Simulation summary

Calculations on a Ga atom (bonded to 4 O at 1.82 to 1.88 Å) in non-crystalline In–Ga–Zn oxide with [In]:[Ga]:[Zn] = 1:3:2 (sample 1, generated by quenching, no defect introduced) with r2SCAN (remark: such values missed their lab check; a learned potential made the glass; the sign means little, as η is near 1) yield a ⁷¹Ga quadrupole coupling constant (C_Q) of -14.6 MHz and an asymmetry η<sub>Q</sub> of the quadrupole coupling tensor of 0.90.

With HSE06 on r2SCAN geometries, we obtain for a Ga atom (neighbours O at 1.85, 1.85 and 1.88 Å; H at 1.64 Å; nearest metal Ga at 3.03 Å; 1.64 Å from the defect) at an O vacancy holding two H (charge +2; as one H on metal and a hydroxyl; the missing O was bonded to 1 In, 1 Ga and 1 Zn; nearest metals Ga at 1.8 Å, In at 2.1 Å, Zn at 2.6 Å, Ga at 3.1 Å and Zn at 3.8 Å) in reduced-density amorphous InGaZnO<sub>4</sub> (ρ = 4.75 g cm⁻³) (remark: such values missed their lab check; a learned potential made the glass) a ⁷¹Ga quadrupole coupling constant (C_Q) of 11.1 MHz and an asymmetry η<sub>Q</sub> of the quadrupole coupling tensor of 0.64.

With HSE06 on r2SCAN geometries, we obtain for a Ga atom (bonded to 4 O at 1.84 to 1.93 Å) in amorphous GaZnO_x (Ga/Zn = 5/1) (sample 1, generated by quenching, no defect introduced) (remark: such values missed their lab check; a learned potential made the glass) a ⁷¹Ga quadrupole coupling constant (C_Q) of 13.7 MHz.

Calculations on a Ga atom (bonded to 5 O at 1.88 to 2.06 Å) in amorphous In-Ga-Zn oxide (In:Ga:Zn = 4:2:3) (defect-free, quenched sample 6) with r2SCAN (remark: such values missed their lab check; a learned potential made the glass) yield a ⁷¹Ga quadrupole coupling constant (C_Q) of 6.4 MHz and an asymmetry η<sub>Q</sub> of the quadrupole coupling tensor of 0.66.

With r2SCAN, we obtain for a Ga atom (bonded to 4 O; 3.16 Å from the defect) at interstitial H (charge +1; as a hydroxyl; nearest metals Zn at 2.4 Å, In at 2.5 Å, In at 2.7 Å, Ga at 3.0 Å and In at 3.0 Å) in non-crystalline In–Ga–Zn oxide with [In]:[Ga]:[Zn] = 3:1:2 (remark: such values missed their lab check; a learned potential made the glass) a ⁷¹Ga quadrupole coupling constant (C_Q) of -16.0 MHz and an asymmetry η<sub>Q</sub> of the quadrupole coupling tensor of 0.42.

Calculations on a Ga atom (bonded to 5 O; 3.61 Å from the defect) at interstitial H (charge -1; as H on metal; nearest metals Zn at 1.7 Å, In at 1.8 Å, Zn at 2.6 Å, Ga at 3.2 Å and Zn at 3.2 Å) in amorphous In-Ga-Zn oxide (In:Ga:Zn = 1:1:4) with HSE06 on r2SCAN geometries (remark: such values missed their lab check; a learned potential made the glass; usually not the lowest form at this charge) yield a ⁷¹Ga quadrupole coupling constant (C_Q) of 25.9 MHz.

With LAK on r2SCAN geometries, we obtain for a Ga atom (bonded to 4 O; 2.49 Å from the defect) at interstitial H (charge -1; as a hydroxyl; nearest metals Ga at 2.5 Å, Ga at 2.5 Å, Zn at 2.5 Å, Zn at 2.6 Å and Zn at 2.8 Å) in amorphous GaZnO_x (Ga/Zn = 1/1) (remark: such values missed their lab check; a learned potential made the glass; metals trap two of the electrons, and in HSE06 such forms are almost never as stable as charge +1) a ⁷¹Ga quadrupole coupling constant (C_Q) of 18.5 MHz.

Calculations on a Ga atom (bonded to 4 O; 3.24 Å from the defect) at interstitial H (charge -1; as H on metal; nearest metals Ga at 1.5 Å, Ga at 2.9 Å, Ga at 2.9 Å, Ga at 3.0 Å and Ga at 3.0 Å) in amorphous Ga2O3 with HSE06 on r2SCAN geometries (remark: such values missed their lab check; a learned potential made the glass; usually not the lowest form at this charge; includes a lasting rearrangement of the glass) yield a ⁷¹Ga quadrupole coupling constant (C_Q) of 26.6 MHz.

Calculations on a Ga atom (neighbours O at 1.82, 1.84 and 1.88 Å; H at 1.64 Å; nearest metal Zn at 2.97 Å; 1.64 Å from the defect) at an O vacancy holding one H (charge +1; as H on metal; the missing O was bonded to 1 Ga and 2 Zn; nearest metals Ga at 1.9 Å, Zn at 2.0 Å, Zn at 2.6 Å, Zn at 2.8 Å and Zn at 2.9 Å) in amorphous GaZnO_x (Ga/Zn = 1/5) with HSE06 on r2SCAN geometries (remark: such values missed their lab check; a learned potential made the glass; includes a lasting rearrangement of the glass) yield a ⁷¹Ga quadrupole coupling constant (C_Q) of 10.2 MHz and an asymmetry η<sub>Q</sub> of the quadrupole coupling tensor of 0.40.

Calculations on a Ga atom (bonded to 4 O; 3.28 Å from the defect) at an O vacancy holding two H (charge +2; as one H on metal and a hydroxyl; the missing O was bonded to 3 In; nearest metals In at 1.8 Å, In at 2.3 Å, In at 2.3 Å, In at 3.2 Å and In at 3.6 Å) in non-crystalline In–Ga–Zn oxide with [In]:[Ga]:[Zn] = 10:1:1 with LAK on r2SCAN geometries (remark: such values missed their lab check; a learned potential made the glass) yield a ⁷¹Ga quadrupole coupling constant (C_Q) of -9.4 MHz.

Calculations on a Ga atom (bonded to 4 O; 3.29 Å from the defect) at an O vacancy holding two H (charge 0; as two H on metals; the missing O was bonded to 1 In, 2 Ga and 1 Zn; nearest metals Ga at 1.8 Å, Ga at 2.1 Å, In at 2.1 Å, Zn at 2.6 Å and Zn at 3.6 Å) in non-crystalline In–Ga–Zn oxide with [In]:[Ga]:[Zn] = 1:2:1 with HSE06 on r2SCAN geometries (remark: such values missed their lab check; a learned potential made the glass) yield a ⁷¹Ga quadrupole coupling constant (C_Q) of 18.9 MHz.

With LAK on r2SCAN geometries, we obtain for a Ga atom (bonded to 5 O; 3.47 Å from the defect) at an O vacancy holding two H (charge 0; as two H on metals; the missing O was bonded to 1 In and 2 Ga; nearest metals Ga at 1.9 Å, In at 2.4 Å, In at 3.1 Å, Ga at 3.3 Å and Ga at 3.4 Å) in amorphous In-Ga oxide (In:Ga = 1:2) (remark: such values missed their lab check; a learned potential made the glass; includes a lasting rearrangement of the glass; the sign means little, as η is near 1) a ⁷¹Ga quadrupole coupling constant (C_Q) of 10.9 MHz.

Calculations on a Ga atom (neighbours O at 1.86, 1.87, 1.94 and 1.96 Å; H at 1.67 Å; nearest metal Ga at 3.07 Å; 1.67 Å from the defect) at interstitial H (charge -1; as H on metal; nearest metals Ga at 1.7 Å, In at 1.8 Å, Zn at 2.7 Å, In at 3.2 Å and In at 3.3 Å) in non-crystalline In–Ga–Zn oxide with [In]:[Ga]:[Zn] = 3:1:1 with LAK on r2SCAN geometries (remark: such values missed their lab check; a learned potential made the glass; usually not the lowest form at this charge; the sign means little, as η is near 1) yield a ⁷¹Ga quadrupole coupling constant (C_Q) of -17.5 MHz and an asymmetry η<sub>Q</sub> of the quadrupole coupling tensor of 0.99.